Calculated properties

[r2SCAN meta-GGA] amorphous InGaZnO4 of low density (5.24 g/cm³), O atom (neighbours Ga at 1.84 Å (which has 4 O), Zn at 1.92 Å (4 O), In at 2.33 Å (4 O); 3.23 Å from the defect) at an O vacancy (charge +1; the missing O was bonded to 1 In, 1 Ga and 2 Zn; nearest metals In at 1.9 Å, Zn at 2.3 Å, Zn at 2.4 Å, Ga at 2.7 Å and Zn at 3.6 Å) (remark: a learned potential made the glass; this form is never the stable one in HSE06): site-projected s spin magnetisation (PAW sphere) = 0.007 electrons, p component of the local spin magnetization in the PAW sphere = 0.063 electrons
[HSE06 hybrid DFT] defect complex of an oxygen vacancy and an added hydrogen atom near the a-Al2O3/a-In3GaZn2O8 heterointerface, a-In3GaZn2O8 side of interface 2, d = 6.7 Å (remark: one site in one model; the defect moves or rebonds away from this site; a lower structure may be missing; the passivant doesn't stay bonded at the defect; includes a wider rearrangement of the stack; not checked against measurements): EB, positive when bound, relative to interstitial H 5.3 Å deep in amorphous In3GaZn2O8, EF = E_VBM of amorphous In3GaZn2O8 = -0.92 eV, binding energy (positive if bound) relative to interstitial H 5.3 Å into the amorphous In3GaZn2O8, Fermi level at mid-gap of amorphous In3GaZn2O8 = -0.92 eV, binding energy (positive if bound) relative to interstitial H 5.3 Å into the amorphous In3GaZn2O8, Fermi level at the CBM of amorphous In3GaZn2O8 = -0.92 eV
[RPBE] V3PN (space group Cmcm): unit-cell parameter a = 3.1264 Å, cell parameter along the b axis = 9.8152 Å, lattice parameter c = 7.4055 Å
[r2SCAN+rVV10] (benzene)(1,3-cyclohexadiene)ruthenium adsorbed on 4H-SiC(0001), with one OH on each top Si atom, molecularly adsorbed at 1.02 per nm² (remark: not checked against measurements; an idealized termination): adsorption energy, negative when adsorption is favourable = -0.62 eV
[binary-encounter-Bethe (BEB) theory on Hartree-Fock orbitals with an ωB97M-V threshold] gaseous Me2S, name: dimethyl sulfide: peak total electron-impact ionisation cross-section = 9.73 Å²
[r2SCAN-D4//ωB97X-D3(BJ)] the gas-phase dissociative electron attachment e⁻ + HCN → CH⁻ + N, parent molecule: hydrogen cyanide (remark: not checked against measurements): thermochemical threshold Eth(0 K) = 8.01 eV
[ωB97M-V//ωB97X-D3(BJ)] gas-phase dissociative ionization e⁻ + Si(OH)2(OEt)2 → Si(OH)2(OEt)⁺ + OEt + 2 e⁻ (remark: not checked against measurements; a structure keeps a stray imaginary mode): thermochemical threshold Eth(0 K) = 11.56 eV
[LAK] an O vacancy in a stack of monoclinic HfO2(010) between W(110) electrodes with 5.6 more O per nm², 4.6 Å from the electrode's outer plane at interface 2, in the monoclinic HfO2, at a site bonded to 3 Hf, 9.4×10¹³ per cm² (remark: one site in one model; not checked against measurements): formation energy at the Fermi energy of the electrode, using the O2 molecule as the chemical potential reference = 6.31 eV, scavenging energy for moving this site's O to an interstitial site inside the electrode (negative = favourable) = 6.96 eV, energy cost of taking O from this site to the nearer interface (negative = energy gain) = 2.47 eV
[ωB97X-D3(BJ)] gaseous Mo(EtCp)2H, name: bis(ethylcyclopentadienyl)hydridomolybdenum: Hirshfeld atomic charge of Mo = 0.36 e, Hirshfeld charge on each ethylcyclopentadienyl ligand = -0.12 e, Hirshfeld (stockholder) charge of the terminal H directly attached to the central Mo = -0.12 e, Hirshfeld spin population on the Mo atom = 0.85, Hirshfeld spin population on each ethylcyclopentadienyl ligand = 0.08, Hirshfeld spin population of the monatomic H ligand on the central Mo = 0.00
[PW6B95-D3(BJ)//ωB97X-D3(BJ)] product complex of the gas-phase protolysis Ir(acac)(cod) + HCl → Ir(cod)Cl + Hacac, singlet; Hacac: acetylacetone (enol), acac: acetylacetonate, cod: 1,5-cyclooctadiene (remark: not checked against measurements): enthalpy minus the summed enthalpies of the isolated reactants, all at 298 K = -44.1 kJ mol⁻¹
[CCSD(T)//ωB97X-D3(BJ)] silylation channel of the gas-phase Al(CH3)2Cl + SiH2Cl2 reaction leading to Al(SiHCl2)(CH3)Cl + CH4 (remark: not checked against measurements): ΔH of reaction at 298 K = 2.6 kJ mol⁻¹
[r2SCAN meta-GGA] bcc Mo Σ3 (112)[1-10] symmetric tilt grain boundary containing Al solute, 0.73 nm² per solute atom (remark: this method missed its lab check): lowest segregation energy, referenced to a substitutional site in bulk Mo (negative values favour segregation) = -0.03 eV
[PBE0-D3(BJ)//ωB97X-D3(BJ)] gas-phase electron-impact dissociative ionization C2HCl3 + e⁻ → Cl⁺ + CHClCCl + 2e⁻, parent molecule: trichloroethylene: thermochemical threshold Eth(0 K) = 16.75 eV
[CCSD(T)//ωB97X-D3(BJ)] gas-phase ion-pair dissociation e⁻ + H2CS → HCS⁺ + H⁻ + e⁻ (remark: not checked against measurements): thermochemical threshold Eth(0 K) = 10.75 eV
[optB88-vdW//rev-vdW-DF2] reaction Co(CO)* → Co* + CO* on Co/Si-terminated CoSi(100) precovered with 13.7 Si per nm², A = 1.17 nm² (remark: the same calculation in rev-vdW-DF2 missed its lab check on clean surfaces' barriers; an adsorbed state may be short-lived; the barrier may be too high, as the path starts above the reactants' lowest state; the saddle has no imaginary mode on a rigid slab): reverse reaction barrier with respect to separately adsorbed products = 0.39 eV
[B2GP-PLYP-D3(BJ)//ωB97X-D3(BJ)] reaction BrNO(g) + e⁻ → NBr⁻(g, weakly bound fragment complex) + O(g) (remark: not checked against measurements): thermochemical threshold Eth(0 K) = 4.11 eV